Crystal  System  Functional  Remark  Result
a free-standing (010) film of 6 cation layers cut from polar orthorhombic (Pca21) HfO2  polar axis c, 2×1 cell, bare, doped with 1 Al for Hf and 1 interstitial H per 53 Å² cell, dopants in the second cation layer at the face with the higher vacuum level before doping  PBEsol on r2SCAN+rVV10 geometries  not checked against measurements  Al doping energy ΔE with uptake of corundum Al2O3 and H₂O and release of m-HfO₂ -0.573 eV per Al; vacuum-level shift on doping at the face where the level was initially higher minus that at the face where it was initially lower -0.33 eV
a free-standing (100) film of 6 cation layers cut from β (C2/m) Ga2O3  indexed on a 12.2 × 3.0 × 5.8 Å cell, 2×1 cell, bare, doped with 1 Al for Ga per 35 Å² cell, dopants in the outermost cation layer  PBEsol on r2SCAN+rVV10 geometries  not checked against measurements  solution energy (taking up corundum and giving off β-Ga2O3) 0.339 eV per Al; E_vac offset change vs. undoped film (dopant-side face − far face) -0.05 eV